[optB88-vdW] Ba2LaTaO6 [R-3], Zr-on-La substitution, 1 out of 4 (remark: doubtful: it includes the strain energy of another functional's geometry): substitution energy = 0.7 eV
[r²SCAN+rVV10] monoclinic ZnAs2, Mn-on-Zn substitution (site 1 of 2), 1 out of 8: substitution energy = 0.3 eV
[GGA-PBEsol] cubic K3Bi [Fm-3m], Si-on-Bi substitution, 1 out of 8: substitution energy = 2.8 eV
[LDA] Ge3Bi2S6 [Cm], Cl-on-S substitution (site 3 of 6), 1 out of 18 (remark: doubtful: it includes the strain energy of another functional's geometry): substitution energy = -0.1 eV
[PET-OMat-S (machine-learned potential)] NbMnPt14 [P4/mmm], Al-on-Pt substitution (site 1 of 5), 1 out of 28: substitution energy = -2.8 eV
[PET-MAD-S 1.6 (machine-learned potential)] kotulskite (PdTe) [P63/mmc], Se substituting for Te, 1 in 16: substitution energy = 0.2 eV
[SevenNet-0 (machine-learned potential)] MgCd3Zn2O6 [Pm], In-on-Mg substitution, 1 out of 4: substitution energy = 2.0 eV
[HSE06] Mo4NiCuAl10 [Pmmm], Sn-on-Al substitution (next to 6 Al, 2 Cu and 4 Mo), 1 out of 20: substitution energy = 0.8 eV
[GGA-PBEsol] MgCd5Te6 [P2], Bi substituting for Cd (site 3 of 3), 1 in 10 (remark: doubtful): substitution energy = 1.8 eV
[GGA-PBEsol] gamma2-Mn5Al8 [R3m], Ta substituting for Mn (next to 7 Al and 5 Mn), 1 in 10 (remark: doubtful): substitution energy = 0.6 eV
[LDA] Ti4InN2S [P-6m2], Cd-on-In substitution, 1 out of 4 (remark: doubtful: it includes the strain energy of another functional's geometry): substitution energy = 0.3 eV
[vdW-DF2] AgCu8In3 [P3m1], Sn-on-In substitution (next to 3 Ag, 12 Cu and 1 In), 1 out of 9 (remark: doubtful: it includes the strain energy of another functional's geometry): substitution energy = 0.2 eV
[PET-OMat-S (machine-learned potential)] C14 Laves phase TaCo2, Zn-on-Co substitution (site 1 of 2), 1 out of 24: substitution energy = 0.3 eV
[r²SCAN] stannite Cu2CdGeSe4, Li-on-Cd substitution, 1 out of 4: substitution energy = -0.9 eV
[r²SCAN+D3(BJ)] RbK2Bi [P-6m2], Sr-on-K substitution (next to 3 Bi and 6 K), 1 out of 12: substitution energy = -0.2 eV
[HSE06+D3(BJ)] NaAgCl6 [P-1], S substituting for Cl (3-fold site), 1 in 24: substitution energy = 2.1 eV
[BEEF-vdW] TaS2 [R-3m], Li-on-Ta substitution, 1 out of 8 (remark: doubtful: it includes the strain energy of another functional's geometry): substitution energy = 1.1 eV
[GGA-PBEsol] SrZn4Si3 [P4/mmm], Ba substituting for Sr, 1 in 4: substitution energy = -0.1 eV
[AM05] Sr2CoMoO6 [I4/m], La substituting for Sr, 1 in 6 (remark: not the ground state; doubtful: it includes the strain energy of another functional's geometry): substitution energy = -1.4 eV
[BEEF-vdW] Ge2Si5C [Cm], Sn-on-Si substitution (site 4 of 5), 1 out of 30 (remark: doubtful: it includes the strain energy of another functional's geometry): substitution energy = 0.1 eV
[HSE06] Cs2UBr6 [Fm-3m], Ta substituting for U, 1 in 4 (remark: doubtful: it includes the strain energy of another functional's geometry): substitution energy = 0.1 eV
[r²SCAN] Rh2WO6 [P42/mnm], vanadium-on-W substitution, 1 out of 4 (remark: doubtful): substitution energy = 0.1 eV
[OFR2] WSi [P4/nmm], Bi-on-Si substitution, 1 out of 16 (remark: doubtful: it includes the strain energy of another functional's geometry): substitution energy = 4.0 eV
[r²SCAN-L] Pt3Al [Pm-3m], Be-on-Al substitution, 1 out of 8 (remark: doubtful: it includes the strain energy of another functional's geometry): substitution energy = 1.8 eV